MgHg3SSe3 in P3m1; GGA-PBEsol; crystallographic density Dx: 6.776 g/cm³; mean NN distance: 2.590 Å; lattice parameter a: 4.270 Å; c: 13.89 Å; average Hg-site bond length (4 nearest neighbors): 2.623 Å
SrPtF6 in Fm-3m, biaxial ε∥ = +4.5%, (001) plane; HSE; crystallographic density Dx: 3.722 g/cm³; mean NN distance: 1.998 Å; min. Sr–1NN distance: 2.372 Å; maximum first-shell bond length around strontium: 2.580 Å; out-of-plane strain ε⊥ for the (001) orientation: -0.743 %
Ca2SnMg2Se5 in I4mm; r²SCAN; crystallographic density Dx: 4.355 g/cm³; mean NN distance: 2.789 Å; lattice parameter a: 4.116 Å; c: 28.91 Å; average Ca-site bond length (6 nearest neighbors): 2.921 Å
Zr3Mn2Pd in P4/mmm; r²SCAN; crystallographic density Dx: 8.036 g/cm³; mean NN distance: 2.751 Å; lattice parameter a: 3.227 Å; mean radius of the first coordination shell around the zirconium site: 2.958 Å
NbZn2Co in P4/mmm; GGA-PBEsol; crystallographic density Dx: 8.614 g/cm³; mean NN distance: 2.550 Å; lattice parameter a: 3.607 Å; c: 4.188 Å; average Zn-site bond length (12 nearest neighbors): 2.692 Å
antifluorite Rb2O in Fm-3m; r²SCAN; crystallographic density Dx: 4.040 g/cm³; mean NN distance: 2.922 Å; lattice parameter a: 6.749 Å; average Rb-site bond length (4 nearest neighbors): 2.922 Å [experiment: density 4 g/cm³, a = 6.74 Å (fluorite, X-ray diffraction)]
Nb2Ir5Mn in Amm2; r²SCAN; crystallographic density Dx: 16.76 g/cm³; mean NN distance: 2.708 Å; lattice parameter a: 4.458 Å; lattice parameter b: 5.591 Å; c: 9.553 Å; average Nb-site bond length (12 nearest neighbors): 2.770 Å
copper(II) diphosphate in P21/c; r²SCAN; crystallographic density Dx: 4.210 g/cm³; mean NN distance: 1.596 Å; lattice parameter a: 4.557 Å; lattice parameter b: 9.941 Å; c: 5.380 Å; lattice parameter β (conventional cell): 103.0 ° [experiment: Cu2P2O7 (C2/c): density 4.15 g/cm³]
Ga3Al5As8 in P1; r²SCAN; crystallographic density Dx: 4.289 g/cm³; mean NN distance: 2.455 Å; lattice parameter a: 6.949 Å; lattice parameter b: 8.023 Å; c: 8.024 Å
Cd7Sn2 in P-31m; r²SCAN; crystallographic density Dx: 8.092 g/cm³; mean NN distance: 3.045 Å; lattice parameter a: 5.780 Å; c: 7.265 Å; average Cd-site bond length (12 nearest neighbors): 3.210 Å
MnFe in P4/mmm; GGA-PBEsol (remark: doubtful); crystallographic density Dx: 9.115 g/cm³; mean NN distance: 2.424 Å; lattice parameter a: 2.424 Å; c: 3.434 Å; min. NN distance for Fe: 2.424 Å
MnRhNi6 in Fmmm; GGA-PBEsol; crystallographic density Dx: 9.537 g/cm³; mean NN distance: 2.455 Å; lattice parameter a: 4.996 Å; lattice parameter b: 7.081 Å; c: 10.04 Å; average Mn-site bond length (12 nearest neighbors): 2.520 Å
Zr2N2Te in Immm; r²SCAN; crystallographic density Dx: 5.705 g/cm³; mean NN distance: 2.322 Å; lattice parameter a: 3.744 Å; lattice parameter b: 4.123 Å; c: 12.75 Å; min. NN distance for Zr: 2.154 Å
AgCu2PTe4 in I-42m; r²SCAN; crystallographic density Dx: 5.963 g/cm³; mean NN distance: 2.573 Å; lattice parameter a: 6.138 Å; c: 11.47 Å; average Te-site bond length (4 nearest neighbors): 2.606 Å
MnGa2S4 in P-3m1; rVV10 (remark: not the ground state); crystallographic density Dx: 3.600 g/cm³; mean NN distance: 2.323 Å; lattice parameter a: 3.740 Å; c: 12.28 Å; average Mn-site bond length (6 nearest neighbors): 2.544 Å [experiment: MnGa2S4 (α, C2/c): density 3.6 g/cm³ (X-ray density)]
C6H5NSe3 in P21/m, under 1 GPa; r2SCAN+D3(BJ); crystallographic density Dx: 2.586 g/cm³; mean NN distance: 1.297 Å; mean radius of the first coordination shell around the selenium site: 1.875 Å
BaZnIn in P63/mmc; r²SCAN; crystallographic density Dx: 5.679 g/cm³; mean NN distance: 3.112 Å; lattice parameter a: 5.000 Å; c: 17.16 Å; min. NN distance for In: 2.890 Å
WReS4 in P-3m1; r2SCAN+D3(BJ); crystallographic density Dx: 7.730 g/cm³; mean NN distance: 2.396 Å; lattice parameter a: 3.187 Å; c: 24.33 Å; average W-site bond length (6 nearest neighbors): 2.410 Å
CdIn7 in Fm-3m; r²SCAN; crystallographic density Dx: 7.373 g/cm³; mean NN distance: 3.316 Å; lattice parameter a: 9.380 Å; average Cd-site bond length (12 nearest neighbors): 3.316 Å
CoRu2Ni2 in I4mm; GGA-PBEsol; crystallographic density Dx: 10.84 g/cm³; mean NN distance: 2.509 Å; lattice parameter a: 2.558 Å; c: 17.73 Å; average Ru-site bond length (12 nearest neighbors): 2.550 Å
LaRuC2 in P41; r²SCAN; crystallographic density Dx: 7.299 g/cm³; mean NN distance: 1.904 Å; lattice parameter a: 3.972 Å; c: 15.23 Å; min. NN distance for Ru: 2.022 Å
Pd12AuPb3 in P4/mmm; r²SCAN; crystallographic density Dx: 13.10 g/cm³; mean NN distance: 2.842 Å; lattice parameter a: 4.065 Å; c: 16.08 Å; average Pb-site bond length (12 nearest neighbors): 2.875 Å
hexagonal tantalum diboride; GGA-PBEsol; crystallographic density Dx: 12.42 g/cm³; mean NN distance: 1.995 Å; lattice parameter a: 3.084 Å; c: 3.288 Å; average Ta-site bond length (12 nearest neighbors): 2.424 Å [experiment: density 12.38 g/cm³, a = 3.088, c = 3.226 Å (hexagonal)]
Ni2CuPb in Pmmn; r²SCAN; crystallographic density Dx: 11.66 g/cm³; mean NN distance: 2.546 Å; lattice parameter a: 4.321 Å; lattice parameter b: 5.485 Å; c: 4.665 Å; average Pb-site bond length (12 nearest neighbors): 2.723 Å
P2TeSeS in C2/m; rev-vdW-DF2; crystallographic density Dx: 4.275 g/cm³; mean NN distance: 2.322 Å; lattice parameter a: 19.94 Å; lattice parameter b: 3.705 Å; c: 6.487 Å; lattice parameter β (conventional cell): 103.0 °
Nb5P in Cmmm; r²SCAN; crystallographic density Dx: 8.116 g/cm³; mean NN distance: 2.747 Å; lattice parameter a: 4.438 Å; lattice parameter b: 13.41 Å; c: 3.407 Å; average P-site bond length (14 nearest neighbors): 2.955 Å
YbCd2P2 in P-3m1; GGA-PBEsol; crystallographic density Dx: 7.285 g/cm³; mean NN distance: 2.655 Å; lattice parameter a: 4.228 Å; c: 6.771 Å; average Cd-site bond length (4 nearest neighbors): 2.640 Å
NiGaF6 in R-3, ferromagnetic (10-10) sheets with alternating magnetization; GGA-PBEsol; crystallographic density Dx: 4.512 g/cm³; mean NN distance: 1.847 Å
V3ZnN2 in P63/mmc; r²SCAN; crystallographic density Dx: 6.442 g/cm³; mean NN distance: 2.114 Å; lattice parameter a: 2.859 Å; c: 17.93 Å; mean radius of the first coordination shell around the vanadium site: 2.014 Å
KHSe in P21/m; GGA-PBEsol; crystallographic density Dx: 2.678 g/cm³; c: 6.720 Å; average K-site bond length (10 nearest neighbors): 3.276 Å
Mg4ZnS4Se in P1; HSE; crystallographic density Dx: 2.701 g/cm³; mean NN distance: 2.416 Å; lattice parameter a: 5.671 Å; lattice parameter b: 6.925 Å; c: 6.940 Å; average Mg-site bond length (4 nearest neighbors): 2.470 Å
MgSr in Pm-3m; r²SCAN; crystallographic density Dx: 2.514 g/cm³; mean NN distance: 3.635 Å; lattice parameter a: 4.197 Å; average Sr-site bond length (8 nearest neighbors): 3.635 Å